First-principles data

a shorted capacitor of tetragonal (P4mm) PbZr0.5Ti0.5O3 (001) between Pd(001) electrodes (16 cation planes thick, ending in (Zr,Ti)O2 below and PbO above, ordered alloy, fcc Pd strained to fit the film, single domain, polarized toward the top interface, at the interface that the polarization points away from) was studied in r2SCAN+rVV10 (remark: not checked against measurements), where its O(film)–Pd(electrode) contacts per unit interface area equals 12.6 per nm², its shortest contact distance between film O and electrode Pd atoms equals 2.06 Å, its average O(film)–Pd(electrode) bond length equals 2.06 Å, its Zr(film)–Pd(electrode) contacts per unit interface area equals 12.6 per nm², its shortest contact distance between film Zr and electrode Pd atoms equals 3.10 Å and its average Zr(film)–Pd(electrode) bond length equals 3.10 Å.